amorphous InGaZnO4 (cooled at 3 K/ps), O atom (bonded to 1 In, 1 Ga and 1 Zn; to 2 In, 1 Ga and 1 Zn without the defect; 3.51 Å from the defect) at interstitial H (charge -1; as a hydroxyl; nearest metals Zn at 2.5 Å, Zn at 2.6 Å, Ga at 2.7 Å, Zn at 2.8 Å and Ga at 3.2 Å) | r2SCAN (remark: such values missed their lab check; a learned potential made the glass; metals trap two of the electrons, and in HSE06 such forms are almost never as stable as charge +1; includes a lasting rearrangement of the glass) | quadrupole coupling C_Q of ¹⁷O: 4.69 MHz | field-gradient asymmetry η: 0.79